Computed values

r²SCAN with semicore states run on a-In-Zn-O (cation ratio In:Zn = 1:3), Zn atom (bonded to 4 O at 1.97 to 2.03 Å), quenched, defect-free, sample ID 6 (remark: such values missed their lab check; a learned potential made the glass) finished: ⁶⁷Zn NQCC (C_Q) = 16.6 MHz
HSE06 (partly with r²SCAN force constants) + T-matrix and Boltzmann transport run on zinc blende InP (F4̄3m, no. 216), interstitial nitrogen (Nᵢ), neutral charge state with 1 unpaired electron (remark: the same calculation in r2SCAN missed its lab check; leaves out scattering by the defect's spin or reorientation; from a small supercell, whose images affect the defect strongly; rough, as an atom is too loosely held to be harmonic) finished: defect concentration for a 10% reduction in lattice thermal conductivity at 300 K = 1.7e+18 cm⁻³, defect concentration for a 50% reduction in lattice thermal conductivity at 300 K = 4e+19 cm⁻³
ωB97M-V//r²SCAN+rVV10 run on sixfold-coordinated site on the α-AlF₃ (011̄2) surface, reaction Al* + 3 F* + Htfac(g) → Al vacancy + AlF2(tfac)(g) + HF(g) (tfac = trifluoroacetylacetonate) at a top Al atom (originally bonded to 6 F), 1.92 nm² surface cell (remark: r2SCAN+rVV10 missed its lab check on which materials etch) finished: overall reaction energy per atom removed = 4.47 eV
ωB97X-D3(BJ) run on the transition state of the gas-phase silylation MoH2(EtCp)2 + SiH4 → MoH2(EtCp)(SiH3) + EtCpH, triplet path; EtCpH: 1-ethylcyclopentadiene finished: Mo···C separation in the bond undergoing cleavage = 2.26 Å, Mayer bond order of the breaking Mo–C bond = 1.15, H···Si separation in the bond undergoing cleavage = 2.02 Å, Mayer bond order of the breaking H–Si bond = 0.21, r(Mo–Si) for the bond being formed = 2.48 Å, BO_Mayer(Mo–Si) of the forming bond = 0.80
LAK on r²SCAN geometries run on a-In-Ga-O (cation ratio In:Ga = 1:5), O atom (bonded to 3 Ga; 3.92 Å from the defect) at interstitial H (charge -1; as H on metal; nearest metals Ga at 1.6 Å, Ga at 2.1 Å, In at 2.9 Å, Ga at 3.0 Å and Ga at 3.0 Å) (remark: such values missed their lab check; a learned potential made the glass; usually not the lowest form at this charge) finished: C_Q(¹⁷O) = 4.45 MHz
r²SCAN+rVV10 run on Cd-substituted wurtzite ZnO (8.33% cation-site substitution), (0001) film, -3% biaxial strain, one Zn₄₄Cd₄O₄₈ SQS (remark: not checked against measurements) finished: a-axis lattice constant = 3.159 Å, lattice parameter c = 5.400 Å
LAK with a full core hole on r²SCAN geometries run on amorphous In-Ga-Zn oxide (In:Ga:Zn = 5:1:6), O atom (neighbours Ga at 1.86 Å (which has 3 O), Zn at 1.96 Å (4 O), Zn at 2.02 Å (5 O), Zn at 2.03 Å (5 O); 2.9 Å from the defect) at an O vacancy (charge 0; the missing O was bonded to 1 In, 1 Ga and 2 Zn; nearest metals Ga at 1.4 Å, Zn at 1.6 Å, Zn at 1.7 Å, In at 2.7 Å and Zn at 3.3 Å), 1 eV broadening, energy scale calibrated to ZnO's measured peak (remark: not checked against measurements; a learned potential made the glass) finished: O K-edge XANES peak height (absolute cross section, peak 1 of 2) = 1.23 Mb, O K-edge absorption cross section at the 2nd of 2 peaks = 1.11 Mb
ωB97M-V/SMD//B3LYP-D4 run on fourth transition state (TS4) of water attack on the Si-O bond of the SiO₂ model cluster Si(OH)F₂-OSiH₃ in aqueous solution, 4 further explicit waters, in pure water, associative path; at this point: Si-O breaks finished: Wiberg bond order between the central Si and the leaving O = 0.25, intrinsic atomic orbital (IAO) charge on the Si center = 1.99 e, IAO atomic charge on the departing O atom = -0.87 e
PBEsol ΔSCF on r²SCAN+rVV10 geometries run on hydroxyl-terminated hexagonal La₂O₃(0001) with a surface OH density of 10.0 nm⁻², C atom (in C6H17N2OZr; bonded to 2 H, N and C; one of 2 alike) of the adsorbed product of the step O-Zr(NEtMe)3* + H2O → O-Zr(NEtMe)2(OH)* + HNEtMe (earlier: Zr(NEtMe)4 binds at O-H and loses NEtMe as HNEtMe), adsorbate coverage of 0.83 per nm² (remark: not checked against measurements; one of several forms of this termination; the surface is metastable, as it has a lower form; the product may have lower forms; a little less sure, as it converged slowly) finished: ΔE_B C 1s (ref. C bonded to 2 H, N and C in gaseous TEMAZ) = -1.36 eV
r²SCAN ΔSCF on r²SCAN+rVV10 geometries run on CH₃-functionalized a-SiO₂ with 4.1 Si-CH₃ sites per nm², surface Si atom (bonded to 3 O, and to N of the adsorbate; 1.5 Å below the adsorbate-free surface's top heavy atom) beside reacted atomic N (turned into CH3N (with CH3 from the slab, on Si)), adsorbate coverage of 0.69 per nm² (remark: its lab check passed, but had no case like this; one small patch, and a learned potential made the glass; other products may be lower) finished: BE(Si 2p3/2) relative to E_vac of the surface prior to adsorption (single-line experimental calibration) = 107.69 eV, Si 2p3/2 chemical shift referenced to the substrate's own Si 2p3/2 line = -0.40 eV, Si 2p3/2 initial-state shift vs. the substrate line = -0.38 eV, final-state (screening) contribution to the Si 2p3/2 binding energy shift from the substrate line = -0.02 eV
r²SCAN+rVV10 run on H-passivated InP(001) with a 2×2 reconstruction, neutral Se atom on P's site, 1 H atom per dimer, A_cell = 1.39 nm² (remark: this method missed its lab check; the dopant has lost some of that site's bonds) finished: segregation energy from the ninth atomic layer to the top atomic layer (a threefold site next to one anion) (negative if favourable) = -0.60 eV
PBEsol on HSE06 geometries run on rock salt MgO, vanadium dopant on a magnesium site, charge +1, spin 1, about D4h symmetry, nucleus: Mg with 6 O at 2.08 to 2.13 Å, 3.0 Å from the atom with the most spin, mean of 8 alike (remark: the isotropic part lacks core polarization) finished: isotropic part of the ²⁵Mg hyperfine tensor = -0.73 MHz, b(²⁵Mg) = (A∥ − a)/2 = -0.18 MHz
CCSD(T)//ωB97X-D3(BJ) run on reaction FeI(CO)₃(g) + e⁻ → FeI(CO)₂⁻(g) + CO(g) (remark: not checked against measurements; some of this molecule's thresholds have a large triples correction; a ground state's spin is unsure) finished: thermochemical threshold E_th(0 K) = -1.22 eV
harmonic transition-state theory on r²SCAN+rVV10//rev-vdW-DF2 run on fragmentation of the cyclic adsorbate C(CH₂CH₃)(SiH₂)CHCHCHCH into ethyl-Cp and SiH₂ adspecies on the cobalt/silicon-terminated (110) facet of CoSi₂ (remark: the same calculation in rev-vdW-DF2 missed its lab check on barriers) finished: log10 of the rate constant of the forward reaction in s⁻¹ at 200 °C = 5.5, log10 of the rate constant of the forward reaction in s⁻¹ at 300 °C = 7.1, log10 of the rate constant of the forward reaction in s⁻¹ at 400 °C = 8.2, common logarithm of the rate constant of the back reaction in s⁻¹ per site, at 300 °C and unit coverages = 3.8
HSE06 run on hexagonal GeO₂, complex of a fluorine dopant on an oxygen site and a fluorine dopant on an oxygen site (F_O–F_O), most stable configuration of each charge state (remark: the pair may not be bound; not checked against measurements) finished: formation enthalpy change ΔH_f of the defect (q = +2, E_F = E_VBM) at -1.5% hydrostatic volumetric strain = -3 meV, formation enthalpy change ΔH_f of the defect (q = +2, E_F = E_VBM) at +1.5% hydrostatic volumetric strain = 2 meV, change in defect formation energy at -2% biaxial strain in the (001) plane for charge state +2, with the Fermi level at the VBM = 2 meV, change in defect formation energy at +2% biaxial strain in the (001) plane for charge state +2, with the Fermi level at the VBM = 28 meV, formation energy at -1% strain under [100] uniaxial stress relative to the unstrained crystal, charge state +2, energetically most favourable orientation, Fermi level at the valence band maximum = -16 meV, formation energy at +1% strain under [100] uniaxial stress relative to the unstrained crystal, charge state +2, energetically most favourable orientation, Fermi level at the valence band maximum = -13 meV
r²SCAN-D4//rev-vdW-DF2 run on solid Re(C7H11)(CO)3 (C7H11 has SMILES C=C(C)[CH-]C(=C)C), molecular crystal, sp. gr. P21/m, Z(primitive) = 2, assumed isotypic with the Mn analogue (remark: the same calculation in rev-vdW-DF2 missed its lab check on differences between like compounds; melting and decomposition are ignored; this method overstates metal-organics' vapor pressures, on average over tenfold) finished: log10 of the vapor pressure in Pa at 25 °C = 0.8, log10 of the vapor pressure in Pa at 75 °C = 2.9, log10 of the vapor pressure in Pa at 125 °C = 4.5, solid–vapour equilibrium temperature at 1 Torr = 327 K